Calculated properties

Ac$_3$AsCsSbTe$_2$ [P2/m, monoclinic]
functional: the study of doping limits (r2SCAN+rVV10, against HSE06's band edges)
p-type dopability limit above the valence band edge: 0.76 eV
E$_C$ − E$_F$ at the n-type doping limit: -0.95 eV